When a full inhibitor layer of butanethiol (bound by BuSH + OH* → C4H9S* + H2O) on hydroxylated monoclinic HfO2(-111), with 2.3 terminal OH and 2.3 bridging OH per nm² (1.31 nm² cell, 3.8 molecules per nm²) is calculated with ωB97M-V//r2SCAN+rVV10 (remark: r2SCAN+rVV10 missed its lab check on layers' densities and losses; the full layer is unfavourable at 200 °C and 100 Pa), the mean energy of reaction per molecule is -0.24 eV. When a full inhibitor layer of 3-hexyne (bound by hexyne + H* → C6H11*) on TiN(111) + 1 ML O (next-layer N sites) + 1/3 ML H (on O) (1.62 nm² cell, 3.1 molecules per nm²) is calculated with RPBE//r2SCAN+rVV10 (remark: r2SCAN+rVV10 missed its lab check on layers' densities and losses), the mean energy of reaction per molecule is 0.15 eV.